Computed values

Formula; Symmetry; Case; Theory; Remark; Result
Nb-Hg compound Nb3Hg2; I4/mmm; -; HSE06; -; electronic density of states near the Fermi level (within about 0.4 eV) 0.419 states/eV per atom
Ru-Co-Cu-Al compound RuCo3CuAl3; P4mm; neutral Al vacancy (V_Al) (next to 9 Al, 1 Co and 4 Ru), 32-atom supercell; r2SCAN; -; "electronic density of states near the Fermi level (within about 0.4 eV) 0.681 states/eV per atom; spin polarization P close to the Fermi level -43.38 %; total spin moment per cell 18.17 Bohr magnetons; largest local magnetic moment (spin contribution) 2.028 Bohr magnetons"
HfTaNb; P3m1; Ti substituting for Nb, 1 in 9; HSE06; -; electronic density of states near the Fermi level (within about 0.4 eV) 0.928 states/eV per atom
Mn-Fe-Co-Pt compound MnFe3Co3Pt; P4mm; -; r2SCAN; not the ground state; "electronic density of states near the Fermi level (within about 0.4 eV) 0.782 states/eV per atom; spin polarization P close to the Fermi level -59.40 %; largest local magnetic moment (spin contribution) 3.491 Bohr magnetons"
Bi2Te3-type diindium tritelluride; -; Si on the In site (Si_In), substituted fraction x = 1/14; rVV10; -; electronic density of states near the Fermi level (within about 0.4 eV) 0.401 states/eV per atom
TiMo3S5Se3; Cm; neutral S-on-Mo antisite (site 2 of 3), 24-atom cell; r²SCAN+D3(BJ); -; electronic density of states near the Fermi level (within about 0.4 eV) 0.361 states/eV per atom
magnesium ruthenium oxide (MgRuO4); P2/c; -; vdW-DF2; -; electronic density of states near the Fermi level (within about 0.4 eV) 0.640 states/eV per atom
In2Ga2N3As; Cm; -; r²SCAN+SOC; -; electronic density of states near the Fermi level (within about 0.4 eV) 0.101 states/eV per atom
Ir-Al compound Ir7Al; Fm-3m; Zn on the Al site (Zn_Al), substituted fraction x = 1/4; mBEEF; doubtful; electronic density of states near the Fermi level (within about 0.4 eV) 0.785 states/eV per atom
titanium arsenide (Ti2As); P31m; Zr on the Ti site (Zr_Ti) (12-fold site), substituted fraction x = 1/18; r2SCAN; -; electronic density of states near the Fermi level (within about 0.4 eV) 0.888 states/eV per atom
delta-AuSn; P63/mmc; Ti substituting for Sn, 6.25% Ti; TPSS; -; "electronic density of states near the Fermi level (within about 0.4 eV) 0.434 states/eV per atom; spin polarization P close to the Fermi level 12.35 %; total spin moment per cell 1.318 Bohr magnetons; largest local magnetic moment (spin contribution) 1.001 Bohr magnetons"
ordered In0.25Ga0.75As0.25Sb0.75; Cm; -; PBEsol; -; electronic density of states near the Fermi level (within about 0.4 eV) 0.401 states/eV per atom
Ta-W-Mo compound Ta3W3Mo; Cm; neutral Ta vacancy (V_Ta) (site 1 of 3), 28-atom supercell; BEEF-vdW; -; electronic density of states near the Fermi level (within about 0.4 eV) 0.687 states/eV per atom
Heusler TaCo2Ga; -; Nb on the Ta site (Nb_Ta), substituted fraction x = 1/8; PBEsol; -; "electronic density of states near the Fermi level (within about 0.4 eV) 0.540 states/eV per atom; spin polarization P close to the Fermi level -5.44 %"
ordered Sn0.2Ge0.8; C2/m; -; PBEsol; doubtful; electronic density of states near the Fermi level (within about 0.4 eV) 0.160 states/eV per atom
lanthanum iridium tin germanide (LaIr2SnGe); P4/nmm; -; r²SCAN+SOC; -; electronic density of states near the Fermi level (within about 0.4 eV) 0.531 states/eV per atom
lanthanum bismuth oxide (La2BiO2); I4/mmm; S on the O site (S_O), substituted fraction x = 1/10; PBEsol; -; electronic density of states near the Fermi level (within about 0.4 eV) 0.187 states/eV per atom
In5Ga3Te8; I4/mmm; -; MS-B86bl; -; electronic density of states near the Fermi level (within about 0.4 eV) 0.400 states/eV per atom
Y2PdGa; P21/m; -; v2-sregTM; -; electronic density of states near the Fermi level (within about 0.4 eV) 0.687 states/eV per atom
silver technetium iodide (Ag2TcI6); R-3; neutral Ag vacancy (V_Ag), 36-atom supercell; rVV10; -; electronic density of states near the Fermi level (within about 0.4 eV) 0.922 states/eV per atom
Y8Pt3PSe4; R-3m; Co on the Pt site (Co_Pt), substituted fraction x = 1/6; r2SCAN; -; electronic density of states near the Fermi level (within about 0.4 eV) 0.616 states/eV per atom
scandium silicide (Sc5Si3); P6_3/mcm; -; rVV10; -; electronic density of states near the Fermi level (within about 0.4 eV) 0.698 states/eV per atom
Mg-Cu-In compound MgCuIn4; I4/mcm; Au on the Cu site (Au_Cu), substituted fraction x = 1/4; LDA; -; electronic density of states near the Fermi level (within about 0.4 eV) 0.314 states/eV per atom
WTi7Si5Ge3; Pm; neutral Ge vacancy (V_Ge) (next to 2 Ge, 2 Si, 7 Ti and 1 W), 32-atom supercell; OFR2; -; electronic density of states near the Fermi level (within about 0.4 eV) 0.691 states/eV per atom
Ca-Zn-Ga compound CaZn3Ga; I4mm; Hg on the Ga site (Hg_Ga), substituted fraction x = 1/5; HISS; -; electronic density of states near the Fermi level (within about 0.4 eV) 0.338 states/eV per atom
scandium platinum aluminum silicide (Sc2Pt4AlSi3); P-4m2; Ge on the Si site (Ge_Si) (8-fold site), substituted fraction x = 1/12; MS1; -; electronic density of states near the Fermi level (within about 0.4 eV) 0.495 states/eV per atom
Ca-Cu-Zn compound CaCu2Zn2; I4/mmm; neutral Ca vacancy (V_Ca), 25-atom supercell; PBEsol; -; electronic density of states near the Fermi level (within about 0.4 eV) 0.419 states/eV per atom
Nb5Si4; P63/mcm; neutral Nb vacancy (7-fold site), 36-atom cell; HSE06; -; electronic density of states near the Fermi level (within about 0.4 eV) 0.391 states/eV per atom
cobalt nickel silicide (Co3Ni2Si10); I4/mmm; Zn on the Si site (Zn_Si) (site 1 of 3), 5% Zn substitution; r²SCAN+rVV10; -; electronic density of states near the Fermi level (within about 0.4 eV) 0.258 states/eV per atom
tin silicide (Sn2Si5); P1; B on the Si site (B_Si) (site 10 of 10), substituted fraction x = 1/20; r²SCAN+SOC; -; electronic density of states near the Fermi level (within about 0.4 eV) 0.093 states/eV per atom
Pd2AgZn; P4/mmm; neutral Ag-on-Pd antisite, 32-atom cell; MS-B86bl; -; electronic density of states near the Fermi level (within about 0.4 eV) 0.253 states/eV per atom
Au-Cu-Sn compound Au2CuSn3; Cmcm; -; r²SCAN+SOC; -; electronic density of states near the Fermi level (within about 0.4 eV) 0.354 states/eV per atom